Simulation summary

Crystal, Space group, Case, experiment, Method, Result
BaF6Mg2, P4/mmm, -, -, r2SCAN, density 3.89 g/cm³; energy above competing phases 39 meV/atom; cohesive energy 5.12 eV/atom
NaCl-type SeTh, -, spin polarisation off, "SeTh (NaCl type, Fm-3m): density = 10.2 g/cm³ (X-ray density, X-ray diffraction)", r2SCAN, density 9.84 g/cm³; cohesive energy 5.95 eV/atom; states at Fermi level 0.718 per eV per atom